First-principles data

| Formula | Symmetry | Case | Functional | Remark | Substitution energy E$_{sub}$ [eV] |
|---|---|---|---|---|---|
| intermetallic Au$_{3}$Al$_{2}$ | Pnma, orthorhombic | Au-site In (next to 6 Al and 4 Au), site fraction 1/24 | BEEF-vdW | doubtful: it includes the strain energy of another functional's geometry | 1.28 |
| beta-MoGe$_{2}$ | I4/mmm, tetragonal | Ge-site Na, site fraction 1/18 | rev-vdW-DF2 | doubtful: it includes the strain energy of another functional's geometry | 1.74 |
| LaScAl2 | Fm-3m | Ti substituting for Sc, 1 in 8 | PET-OMat-S (machine-learned potential) | - | 0.87 |
| intermetallic La$_{2}$Pd$_{3}$CuAl$_{4}$ | P$\bar{4}$m2, tetragonal | Pd-site Li (4-fold site), site fraction 1/12 | PBEsol | - | 1.73 |